Calculated properties

| crystal | case | theory | remark | result |
|---|---|---|---|---|
| gaseous MnBr(CO)4⁻ | anion of: bromotetracarbonylmanganese | ωB97M-V//ωB97X-D3(BJ) | - | lowest-energy spin multiplicity 2 |
| complex of Rh(SiH3)(CO)2 with SiH3Cl resulting from gas-phase silyl group transfer between RhCl(CO)2 and Si2H6 | 2S+1 = 1 | ωB97M-V//ωB97X-D3(BJ) | not checked against measurements | enthalpy at 298 K with respect to the infinitely separated reactants -145.0 kJ/mol |
| NMe3 adsorbed on β-Si3N4(0001) with 6.0 F and 6.0 NH per nm² | molecular adsorption, coverage 0.67 nm⁻² | ωB97M-V//r2SCAN+rVV10 | not checked against measurements | ΔE_ads (negative means binding) -0.57 eV |
| AlH2F(a) → AlHF(a) + H(a) on the Ru(0001) facet | - | RPBE//rev-vdW-DF2 | this method puts whole depositions too far uphill | surface reaction energy ΔE, each adsorbate in its own cell -0.03 eV |
| amorphous 1:3:6 indium-gallium-zinc oxide | O atom (neighbours Zn at 1.97 Å (which has 4 O), Zn at 2.00 Å (4 O), In at 2.03 Å (5 O); 2.81 Å from the defect) at an O vacancy (charge 0; the missing O was bonded to 1 In, 2 Ga and 1 Zn; nearest metals Ga at 1.6 Å, Ga at 1.7 Å, Zn at 1.8 Å, In at 2.8 Å and Ga at 3.2 Å) | LAK with a full core hole on r2SCAN geometries | such values missed their lab check; a learned potential made the glass | ΔE_onset (O K-edge XAS, relative to the same atom without the defect) -0.42 eV; O K-edge XANES centroid shift (same atom, with defect minus without) -0.22 eV |
| gaseous PtOBr | name: bromooxoplatinum | binary-encounter-Bethe (BEB) theory on Hartree-Fock orbitals with an ωB97M-V threshold | not checked against measurements; its ionization threshold is unsure; Hartree-Fock's electronic state may differ from DFT's; a ground state's spin is unsure; spin-contaminated | Maxwellian-averaged ionization rate coefficient at an electron temperature of 2 eV 2.5e-16 m³/s; Maxwellian-averaged ionization rate coefficient at an electron temperature of 3 eV 2.1e-15 m³/s; Maxwellian-averaged ionization rate coefficient at an electron temperature of 5 eV 1.4e-14 m³/s; Maxwellian-averaged ionization rate coefficient at an electron temperature of 10 eV 7.1e-14 m³/s |
| a Si dangling bond (backed by three Si) with added H near the interface of SiO2 on Si(001) | 0.8 Å into the Si from interface 2 | DFT-r2SCAN | one site in one model; this method missed its lab check | Si–H separation at charge state 0 1.484 angstrom; harmonic Si–H stretching wavenumber in charge state 0 2217 1/cm; anharmonic Si–H stretching frequency, charge state 0 2152 1/cm; harmonic Si–deuterium stretch wavenumber, q = 0 1595 1/cm; Si-D stretch frequency including anharmonicity, defect charge 0 1561 1/cm |
| rutile-structured TiO2 with 2 lanthanum substituted for titanium and 1 missing oxygen atom per 8 formula units | fully strained single-domain (101) epilayer on MoO2, lowest-energy configuration sampled, SG P1, axes as in ideal rutile, at 0 K and constant strain | DFT-PBEsol | the same calculation in r2SCAN+rVV10 missed its lab check; the rutile cell is probably only metastable; the rutile cell is partly reconstructed; for one orientation of the dopants; undoped rutile TiO2 comes out much too soft | large-signal εr (E ⊥ film plane, ±1 MV/cm) 32.2; out-of-plane induced polarization at 1 MV/cm (stiffer sense) 2.75 μC cm⁻²; out-of-plane energy storage density at 1 MV/cm (stiffer polarity) 1.37 J/cm³ |
| fluorinated bixbyite Y2O3(111) with a bridging fluorine density of 3.1 × 10¹⁴ cm⁻² | surface F atom (bonded to 3 Y; 0.2 Å below the surface's top heavy atom; one of 3 alike) | r2SCAN ΔSCF on r2SCAN+rVV10 geometries | its lab check passed, but had no case like this | F 1s core-electron binding energy (CEBE) relative to vacuum after calibration to a single measured line 690.03 eV |
| bare AlN(10-10) | O atom (bonded to C, and to Al of the surface) of intact adsorbed acetylacetone (enol), coverage 1.08 per nm² | HSE06 ΔSCF on r2SCAN+rVV10 geometries | not checked against measurements; at best metastable, as a reacted form is lower | O 1s binding energy minus that of O bonded to C in gaseous acetylacetone -0.93 eV |
| gas-phase reaction WMe6 → WMe5 + Me | - | a collision-limit estimate on r2SCAN-D4//PBE0-D3(BJ) | not checked against measurements | log10 of the upper limit to the high-pressure-limit rate constant (s⁻¹) at 200 °C 4.5; log10 of the upper limit to the high-pressure-limit rate constant (s⁻¹) at 300 °C 7.1; log10 of the upper limit to the high-pressure-limit rate constant (s⁻¹) at 400 °C 8.9 |
| O-covered Ir(111) (0.25 ML, fcc sites, 2×2) | O atom (in OH; bonded to H, and to Ir of the surface) of reacted acetic acid (split into C2H3O (on Ir and O) and OH (on Ir)), areal coverage of 0.98 per square nanometer | PBEsol ΔSCF on r2SCAN+rVV10 geometries | other products may be lower | Fermi-referenced O 1s XPS binding energy calibrated to a single measured peak 529.73 eV |